InGaZnO4 (amorphous, low density, 5.24 g/cm³), In atom (neighbours O at 2.07, 2.13, 2.15, 2.16 and 2.21 Å; nearest metal Ga at 3.18 Å; 4.75 Å from the defect) at an O vacancy (charge +1; the missing O was bonded to 2 Ga and 1 Zn; nearest metals Ga at 1.8 Å, Ga at 1.8 Å, Zn at 2.1 Å, Zn at 2.9 Å and Zn at 3.6 Å)
functional: r2SCAN
remark: a learned potential made the glass; the structure isn't a minimum in HSE06; this form is never the stable one in HSE06
integrated s spin density within the atom's PAW sphere: 0.002 electrons
p component of the local spin magnetization in the PAW sphere: 0.001 electrons
on-site d spin population (PAW sphere): 0.000 electrons

indium zinc oxide (amorphous, 5 In per 1 Zn), Zn atom (neighbours O at 1.89, 1.90 and 2.12 Å; nearest metal In at 2.88 Å; 1.79 Å from the defect) at an O vacancy (charge +1; the missing O was bonded to 1 In and 2 Zn; nearest metals Zn at 1.8 Å, In at 2.0 Å, Zn at 2.3 Å, In at 3.1 Å and In at 3.6 Å)
functional: LAK on r²SCAN geometries
remark: a learned potential made the glass; it may ionize in a larger cell; this form is never the stable one in HSE06
integrated s spin density within the atom's PAW sphere: 0.052 electrons
p component of the local spin magnetization in the PAW sphere: 0.057 electrons
on-site d spin population (PAW sphere): 0.006 electrons

amorphous In-Ga-Zn oxide (In:Ga:Zn = 1:1:2), Zn atom (neighbours O at 1.89, 2.04 and 2.09 Å; nearest metal Zn at 2.56 Å; 2.07 Å from the defect) at an O vacancy (charge +1; the missing O was bonded to 1 In, 1 Ga and 2 Zn; nearest metals Zn at 1.8 Å, Zn at 2.1 Å, In at 2.1 Å, Ga at 2.4 Å and Zn at 3.5 Å)
functional: r2SCAN
remark: a learned potential made the glass; it may ionize in a larger cell; this form is never the stable one in HSE06
integrated s spin density within the atom's PAW sphere: 0.043 electrons
p component of the local spin magnetization in the PAW sphere: 0.046 electrons
on-site d spin population (PAW sphere): 0.013 electrons

amorphous mixed oxide of indium, gallium and zinc in the atomic proportions 4:2:3, O atom (neighbours Ga at 1.85 Å (which has 4 O), Zn at 1.99 Å (4 O), In at 2.20 Å (5 O), In at 2.54 Å (4 O); 3.18 Å from the defect) at an O vacancy (charge +1; the missing O was bonded to 2 In and 2 Zn; nearest metals In at 1.9 Å, Zn at 2.2 Å, In at 2.3 Å, Zn at 2.6 Å and In at 3.4 Å)
functional: LAK on r²SCAN geometries
remark: a learned potential made the glass; this form is never the stable one in HSE06
integrated s spin density within the atom's PAW sphere: 0.010 electrons
p component of the local spin magnetization in the PAW sphere: 0.074 electrons